HSE06 run on rubidium potassium arsenide Rb2KAs (space group P63/mmc, #194), (11-20) surface plane, 14.6 Å slab finished: surface energy = 0.26 J/m2
r2SCAN run on Zr3NbC2N2 (space group P-6m2, #187), (11-20) surface plane, 7.9 Å slab finished: surface energy = 2.98 J/m2
HISS run on Ir-Rh-Co compound Ir8Rh2Co (space group C2/m, #12), (0 0 1) surface plane, 11.6 Å slab (remark: doubtful: it includes the strain energy of another functional's geometry) finished: surface energy = 3.01 J/m2
LDA run on Sc5Al3 (space group P4/mmm), (110) surface, 6.6 Å film (remark: doubtful: it includes the strain energy of another functional's geometry) finished: surface energy = 1.56 J/m2
MACE-MPA-0 (machine-learned potential) run on Ti-Co-Cu compound Ti6CoCu5 (space group Cmm2, #35), (0 1 0) surface plane, 12.9 Å slab finished: surface energy = 1.60 J/m2
PBEsol run on Sc3PdAl3Si2 (space group P-62m), (10-10) surface, 11.4 Å film finished: surface energy = 1.54 J/m2
PBEsol run on NbRh3 (space group Pm-3m), (311) surface, 4.6 Å film finished: surface energy = 3.00 J/m2
PBEsol run on Ca-La-Ir compound Ca2LaIr (space group Pnma, #62), (0 0 1) surface plane, 9.8 Å slab finished: surface energy = 0.82 J/m2
PBEsol run on Fe-Co-Zn compound FeCo5Zn2 (space group I4/mmm, #139), (1 0 0) surface plane, 7.9 Å slab finished: surface energy = 2.32 J/m2
optPBE-vdW run on Ba2CdP2 (space group Cmc21), (100) surface, 8.9 Å film (remark: doubtful: it includes the strain energy of another functional's geometry) finished: surface energy = 0.86 J/m2
PBEsol run on Ba-La-Au compound BaLaAu4 (space group P6/mmm, #191), (11-20) surface plane, 7.1 Å slab finished: surface energy = 0.93 J/m2
HSE06 run on SrRu2GeAs (space group I4mm), (100) surface, 6.3 Å film (remark: doubtful: it includes the strain energy of another functional's geometry) finished: surface energy = 1.66 J/m2